With HSE, we obtain for monoclinic Mg₆Hg₄SeSTe₈ [Pm] an energy relative to the composition-weighted average of Mg₃Hg₂STe₄ and Mg₃Hg₂SeTe₄ in their R3m forms of -0.864 meV per atom.